Computed values

β-ZrF4(100) + 1 ZrF4 unit, reaction Zr* + 4 F* + 2 CH3COOH(g) → ZrF2(CH3COO)2(g) + 2 HF(g) at the added Zr atom (originally bonded to 6 F), 1.54 nm² cell
functional: RPBE//r2SCAN+rVV10
remark: r2SCAN+rVV10 missed its lab check on which materials etch
overall reaction energy per atom removed: 0.48 eV

bulk MgCl2 in R-3m, etch reaction MgCl2(s) + 2 PF3(g) → MgCl2(PF3)2(g)
functional: HSE06-D3(BJ)//r2SCAN+rVV10
remark: only r2SCAN+rVV10 has a lab check's verdict
overall reaction energy per atom removed: 2.08 eV

β-ZrF4(100) + 1 ZrF4 unit, reaction Zr* + 4 F* + 4 HBr(g) → ZrBr4(g) + 4 HF(g) at the added Zr atom (originally bonded to 6 F), 1.54 nm² cell
functional: r2SCAN+rVV10
remark: this method missed its lab check on which materials etch
overall reaction energy per atom removed: 2.73 eV

GaF3(01-12) (5-fold-coordinated site), reaction Ga* + 3 F* + 2 CH3SH(g) → Ga vacancy + GaF(SCH3)2(g) + 2 HF(g) at a top Ga atom (originally bonded to 5 F), 2.01 nm² cell
functional: ωB97M-V//r2SCAN+rVV10
remark: r2SCAN+rVV10 missed its lab check on which materials etch
overall reaction energy per atom removed: 4.16 eV

SnF4 (001), reaction Sn* + 4 F* + 2 SiI4(g) → Sn vacancy + SnF2I2(g) + 2 SiFI3(g) at a top Sn atom (originally bonded to 6 F), 1.65 nm² cell
functional: ωB97M-V//r2SCAN+rVV10
remark: r2SCAN+rVV10 missed its lab check on which materials etch
overall reaction energy per atom removed: 1.74 eV

six-coordinate site of α-AlF3(01-12), reaction Al* + 3 F* + 3 HCl(g) → Al vacancy + AlCl3(g) + 3 HF(g) at a top Al atom (originally bonded to 6 F), 1.92 nm² cell
functional: rev-vdW-DF2//r2SCAN+rVV10
remark: r2SCAN+rVV10 missed its lab check on which materials etch
overall reaction energy per atom removed: 5.53 eV

CuCl2 bulk in C2/m, etch reaction CuCl2(s) + H2O(g) → CuCl(OH)(g) + HCl(g)
functional: RPBE//r2SCAN+rVV10
remark: only r2SCAN+rVV10 has a lab check's verdict
overall reaction energy per atom removed: 1.26 eV

CoCl2(10-14) with an extra CoCl2 formula unit, reaction Co* + 2 Cl* + 2 C2H6(g) → Co(C2H5)2(g) + 2 HCl(g) at the added Co atom (originally bonded to 4 Cl), 1.49 nm² cell
functional: RPBE//r2SCAN+rVV10
remark: r2SCAN+rVV10 missed its lab check on which materials etch; another spin state is close in energy; its electronic state is in doubt
overall reaction energy per atom removed: 3.93 eV

α-PdCl2(110), reaction Pd* + 2 Cl* + 2 HBr(g) → Pd vacancy + PdBr2(g) + 2 HCl(g) at a top Pd atom (originally bonded to 4 Cl), 1.55 nm² cell
functional: HSE06-D3(BJ)//r2SCAN+rVV10
remark: r2SCAN+rVV10 missed its lab check on which materials etch; another spin state is close in energy
overall reaction energy per atom removed: 5.04 eV

PbF2(111) in the β phase, reaction Pb* + 2 F* + 2 NH3(g) → Pb vacancy + PbF2(NH3)2(g) at a top Pb atom (originally bonded to 7 F), 1.35 nm² cell
functional: ωB97M-V//r2SCAN+rVV10
remark: not checked against measurements; the vacancy's form may be peculiar to r2SCAN+rVV10
overall reaction energy per atom removed: 1.33 eV

fluorinated α-Al2O3(0001), θ(F) = 10.2 nm⁻², reaction Al* + 3 F* + 3 NH3(g) → Al vacancy + Al(NH2)3(g) + 3 HF(g) at a top Al atom (originally bonded to 3 F and 3 O), in a rebuilt form of the surface, 1.37 nm² cell
functional: HSE06-D3(BJ)//r2SCAN+rVV10
remark: r2SCAN+rVV10 missed its lab check on which materials etch; the surface has many rebuilt forms, and lower ones may exist
overall reaction energy per atom removed: 7.42 eV

bare (110) surface of rutile SnO2, reaction Sn* + 4 CF3COOH(g) → Sn vacancy holding 4 H + Sn(CF3COO)4(g) at a top Sn atom (originally bonded to 5 O), 1.29 nm² cell
functional: RPBE//r2SCAN+rVV10
remark: r2SCAN+rVV10 missed its lab check on which materials etch; sensitive to the slab's thickness
overall reaction energy per atom removed: -0.99 eV